{"compound": "RbNaAuAs (rubidium sodium gold arsenide)", "space_group": "Ama2", "method": "PBEsol", "hole conductivity effective mass (directional harmonic mean) [m_0]": 0.692}
{"compound": "NaLiIn2O4 (sodium lithium indium oxide)", "space_group": "I-4", "method": "r2SCAN", "hole conductivity effective mass (directional harmonic mean) [m_0]": 1.121, "largest normal-mode wavenumber at the simulation cell's Brillouin-zone center [cm-1]": 615.4}
{"compound": "YInSe2 (yttrium indium selenide)", "space_group": "R-3m", "method": "AK13", "hole conductivity effective mass (directional harmonic mean) [m_0]": 0.248}
{"compound": "ScBi2O4Br", "space_group": "P4/mmm", "method": "PBEsol", "hole conductivity effective mass (directional harmonic mean) [m_0]": 0.774, "modulus of rigidity (Hill average) [GPa]": 42.55, "VRH-averaged elastic modulus E [GPa]": 108.4, "single-crystal elastic constant C11 [GPa]": 177.5, "single-crystal elastic constant C12 [GPa]": 104.1}
{"compound": "Al2TeS", "space_group": "C2/m", "method": "HSE06+D3(BJ)", "hole conductivity effective mass (directional harmonic mean) [m_0]": 0.463, "largest normal-mode wavenumber at the simulation cell's Brillouin-zone center [cm-1]": 480.0, "ΔH_mix relative to AlTe (P-3m1) and AlS (P-3m1) [meV atom⁻¹]": 38.20}
{"compound": "CaMg2P2", "space_group": "P-3m1", "method": "WC", "hole conductivity effective mass (directional harmonic mean) [m_0]": 0.344}
{"compound": "Mg5SeTe4", "space_group": "I-4m2", "method": "r2SCAN+D3(BJ)", "hole conductivity effective mass (directional harmonic mean) [m_0]": 0.539}
{"compound": "K2GeMoN4", "space_group": "I-4", "method": "SOGGA", "hole conductivity effective mass (directional harmonic mean) [m_0]": 1.375}
{"compound": "Be2Cd2Se3Te", "space_group": "Pm", "method": "PBEsol", "hole conductivity effective mass (directional harmonic mean) [m_0]": 0.272, "modulus of rigidity (Hill average) [GPa]": 22.18, "VRH-averaged elastic modulus E [GPa]": 58.54, "polycrystalline Poisson's ratio ν (Hill average)": 0.320, "longitudinal sound velocity vl (polycrystalline) [km s⁻¹]": 3.947}
{"compound": "BaLaF5 (barium lanthanum fluoride)", "space_group": "C2/c", "method": "r2SCAN", "remark": "doubtful", "hole conductivity effective mass (directional harmonic mean) [m_0]": 2.586}
{"compound": "Ag2ZrCl6 (silver zirconium chloride)", "space_group": "R-3", "method": "rVV10", "remark": "doubtful", "hole conductivity effective mass (directional harmonic mean) [m_0]": 2.097}
{"compound": "In2P2S2Te5Se", "space_group": "P1", "method": "PBEsol", "hole conductivity effective mass (directional harmonic mean) [m_0]": 0.282, "modulus of rigidity (Hill average) [GPa]": 9.51, "VRH-averaged elastic modulus E [GPa]": 24.69, "largest normal-mode wavenumber at the simulation cell's Brillouin-zone center [cm-1]": 504.8, "ΔH_mix relative to InPSSe3 (P1) and InPSTe3 (P1) [meV atom⁻¹]": 5.898, "polycrystalline Poisson's ratio ν (Hill average)": 0.298}
{"compound": "Mg2Zn3SSe4", "space_group": "Cm", "method": "PBEsol", "hole conductivity effective mass (directional harmonic mean) [m_0]": 0.364, "modulus of rigidity (Hill average) [GPa]": 22.22, "VRH-averaged elastic modulus E [GPa]": 59.27, "polycrystalline Poisson's ratio ν (Hill average)": 0.334, "longitudinal sound velocity vl (polycrystalline) [km s⁻¹]": 4.572, "polycrystalline shear wave velocity [km s⁻¹]": 2.285}
{"compound": "CaMgGe (calcium magnesium germanide)", "space_group": "P4/nmm", "method": "r2SCAN-L", "remark": "doubtful: the gap is so narrow that the bands may be inverted", "hole conductivity effective mass (directional harmonic mean) [m_0]": 0.225}
{"compound": "Fr4ZnAs2 (francium zinc arsenide)", "space_group": "R-3m", "method": "SCAN", "hole conductivity effective mass (directional harmonic mean) [m_0]": 1.048}
{"compound": "Cu2GaAlSe4 (copper gallium aluminum selenide)", "space_group": "I-42m", "method": "PBEsol", "remark": "doubtful: the gap is so narrow that the bands may be inverted", "hole conductivity effective mass (directional harmonic mean) [m_0]": 0.123}
{"compound": "Ga4AlSb5 (gallium aluminum antimonide)", "space_group": "Imm2", "method": "PBEsol", "remark": "doubtful: the gap is so narrow that the bands may be inverted", "hole conductivity effective mass (directional harmonic mean) [m_0]": 0.045}
{"compound": "LaInOTe2", "space_group": "Aem2", "method": "PBEsol", "remark": "doubtful: the gap is so narrow that the bands may be inverted", "hole conductivity effective mass (directional harmonic mean) [m_0]": 0.338}
{"compound": "CdTiSeO6", "space_group": "P312", "method": "PBEsol", "remark": "doubtful", "hole conductivity effective mass (directional harmonic mean) [m_0]": 2.008}
{"compound": "Mg2Hg2SSe3", "space_group": "P3m1", "method": "PBEsol", "hole conductivity effective mass (directional harmonic mean) [m_0]": 0.188}
{"compound": "LaYTa2O8 (lanthanum yttrium tantalum oxide)", "space_group": "C2", "method": "SG4", "hole conductivity effective mass (directional harmonic mean) [m_0]": 2.135}
{"compound": "Li2AlCoO4 (lithium aluminum cobalt oxide)", "space_group": "P2/m", "method": "r2SCAN", "hole conductivity effective mass (directional harmonic mean) [m_0]": 3.391}
{"compound": "BeMn2O8 (beryllium manganese oxide)", "space_group": "P-3m1", "method": "r2SCAN+D3(BJ)", "remark": "doubtful", "hole conductivity effective mass (directional harmonic mean) [m_0]": 1.973}
{"compound": "Sr2Cu2CdO2S2", "space_group": "I4/mmm", "method": "r2SCAN", "hole conductivity effective mass (directional harmonic mean) [m_0]": 0.597}
{"compound": "Zn2Ga3ScO8 (zinc gallium scandium oxide)", "space_group": "R-3m", "method": "LDA", "remark": "doubtful", "hole conductivity effective mass (directional harmonic mean) [m_0]": 1.423}
{"compound": "Rb2NaIrO6 (rubidium sodium iridium oxide)", "space_group": "Fm-3m", "method": "MS0", "remark": "doubtful", "hole conductivity effective mass (directional harmonic mean) [m_0]": 3.186}
{"compound": "K2LiAgThO4", "space_group": "Cm", "method": "r2SCAN+D4", "remark": "doubtful", "hole conductivity effective mass (directional harmonic mean) [m_0]": 3.903}
{"compound": "ZnBiS2Cl", "space_group": "C2/m", "method": "r2SCAN", "remark": "doubtful", "hole conductivity effective mass (directional harmonic mean) [m_0]": 0.661}
{"compound": "Li3ClI2", "space_group": "Imm2", "method": "WC", "hole conductivity effective mass (directional harmonic mean) [m_0]": 1.066, "modulus of rigidity (Hill average) [GPa]": 4.79, "VRH-averaged elastic modulus E [GPa]": 13.26, "polycrystalline Poisson's ratio ν (Hill average)": 0.385, "longitudinal sound velocity vl (polycrystalline) [km s⁻¹]": 2.884}
{"compound": "Cs2AlVTe4", "space_group": "C2", "method": "optPBE-vdW", "remark": "doubtful", "hole conductivity effective mass (directional harmonic mean) [m_0]": 1.677}
{"compound": "ZrSiC2", "space_group": "P3m1", "method": "revTPSS", "hole conductivity effective mass (directional harmonic mean) [m_0]": 0.387}
{"compound": "Y4AlGaN6 (yttrium aluminum gallium nitride)", "space_group": "C2/m", "method": "PBEsol", "hole conductivity effective mass (directional harmonic mean) [m_0]": 0.478, "modulus of rigidity (Hill average) [GPa]": 67.67, "VRH-averaged elastic modulus E [GPa]": 179.9, "largest normal-mode wavenumber at the simulation cell's Brillouin-zone center [cm-1]": 603.5, "polycrystalline Poisson's ratio ν (Hill average)": 0.329, "longitudinal sound velocity vl (polycrystalline) [km s⁻¹]": 6.747}